gallium arsenide, S–vacancy complex (S_As–V_Ga), charge -2, C3v symmetry, atom: the defect's S, with 3 Ga as neighbours | DFT (r2SCAN) | largest principal self-force constant with all other atoms frozen: 8.69 eV/Å² | second-largest eigenvalue of the single-atom Hessian (all other atoms frozen): 8.68 eV/Å² | smallest eigenvalue of the on-site force-constant matrix with all other atoms held fixed: 4.09 eV/Å²